| formula | symmetry | case | functional | remark | result | experimental value |
|---|---|---|---|---|---|---|
| rhombohedral Li2YO6I(11-20) surface | R-3 | 7.7 Å thick film | GGA-PBEsol | - | surface energy 1.5 J m-2 | - |
| monoclinic Ca4Ir4RuAu3 intermetallic | P2/m | - | r²SCAN | - | volume per atom 19 Å^3/atom | - |
| monoclinic HfLi4Hg intermetallic | C2/m | - | GGA-PBEsol | - | ρ_calc 6.212 g cm⁻³; mean nearest-neighbour distance 2.808 Å; a-axis length 12.64 Å; lattice parameter b 2.947 Å; unit cell dimension c 6.033 Å; β angle of the conventional unit cell 104.6 degrees | - |
| Ti4N3 | I4/mmm | (100) surface, 10.4 Å film | r2SCAN+D3(BJ) | - | WF 3.0 eV | - |
| orthorhombic AgCu5 intermetallic | Cmmm | (010) slab, 21.9 Å thick film | r2SCAN+SOC | doubtful: it includes the strain energy of another functional's geometry | surface energy 1.8 J m-2 | - |
| tetragonal ordered Fe3Sn0.5Si0.5 | P4/mmm | Ge_Sn, substituted fraction x = 1/4 | MACE-MPA-0 (machine-learned potential) | - | substitutional energy -0.7 eV | - |
| monoclinic Ga4AlP4Sb(010) surface | Cm | 7.9 Å thick film | HISS+SOC | - | calculated band-gap energy 2.0 eV | - |
| trigonal indium gallium nitride In2GaN3(10-10) surface | P-3m1 | 11.1 Å thick film | PBEsol+D3(BJ) | - | calculated band-gap energy 0.0 eV | - |
| orthorhombic HfVGa intermetallic | Imma | Ti_V, substituted fraction x = 1/12 | GGA-PBEsol | doubtful: it relaxed to a cell whose proportions differ from the given one's by over 8% | average DOS within approximately ±0.4 eV of the Fermi level 0.913 states/eV per atom | - |
| Sr3Ag2Fe2O5S2 | I4/mmm | - | PBEsol+DMFT | not the ground state | largest screened d-shell local moment in the paramagnetic phase 4.634 μ_B; highest instantaneous on-site magnetic moment of the d electrons 4.668 μ_B | - |
| GaSi3C3N | Pm | - | LDA | - | calculated largest eigenvalue gap in the neighborhood of the Fermi level 2.611 eV; calculated gap between the highest occupied and lowest unoccupied levels 2.611 eV | - |
| tetragonal Sc5Sb4S(110) surface | I4/mmm | 8.6 Å thick film | SOGGA | - | average DOS within approximately ±0.2 eV of the Fermi level 0.334 states/eV per atom | - |
| tetragonal SrMgAg intermetallic | P4/nmm | (100) slab, 11.3 Å thick film | GGA-PBEsol | - | surface energy 0.7 J m-2 | - |
| Pd2Si | P31m | Ni substituting for Pd (4-fold site), 1 in 18 | r2SCAN+rVV10 | - | substitutional energy 0.3 eV | - |
| tetragonal lithium silver gallium sulfide LiAgGa2S4 | I-4 | Au_Ag, substituted fraction x = 1/4 | vdW-DF-C09 | doubtful: it includes the strain energy of another functional's geometry | substitutional energy 0.7 eV | - |
| orthorhombic bismuth indium selenide BiInSe3(001) surface | Pnma | 13.5 Å thick film | GAM | - | electron affinity 4.0 eV | - |
| Zr3Cu4Si4 | C2/m | W substituting for Zr (12-fold site), 1 in 9 | GGA-PBEsol | - | substitutional energy 2.6 eV | - |
| B11 TiAg | P4/nmm | Zr substituting for Ti, 1 in 16 | r2SCAN-L | - | average DOS within approximately ±0.4 eV of the Fermi level 0.583 states/eV per atom | - |
| monoclinic ordered GaP0.75As0.25 | Pm | - | r2SCAN+rVV10 | - | calculated largest eigenvalue gap in the neighborhood of the Fermi level 0.758 eV; calculated gap between the highest occupied and lowest unoccupied levels 0.758 eV | GaP0.75As0.25 (alloy, F-43m): band gap 2.12 eV (300 K, indirect, single-crystal epitaxial film, optical measurement) |
| Cd5SSe4 | I-4 | - | r2SCAN+D3(BJ)-ATM | - | effective mass of electrons 0.10 m0 | - |
| barium copper oxide Ba2Cu2O3 | - | slab model of the (100) surface, about 13 Å thick, orientation given in the ordered crystal's axes, with strontium in place of the outermost barium | HISS | - | calculated band-gap energy 3.7 eV | - |
| triclinic barium strontium chromium fluoride BaSr2CrF8 | P-1 | neutral V_Sr, supercell size: 36 atoms, reference: pure elements | r²SCAN | - | energy of formation 5.0 eV | - |
| Na2AgPbCl6 | R3 | Ca substituting for Na (site 1 of 2), 1 in 8 | r²SCAN | - | average DOS within approximately ±0.4 eV of the Fermi level 0.296 states/eV per atom | - |
| tetragonal ScMn2Ga4 intermetallic | I4/mmm | (101) slab, 11.9 Å thick film | GGA-PBEsol | - | WF 4.7 eV | - |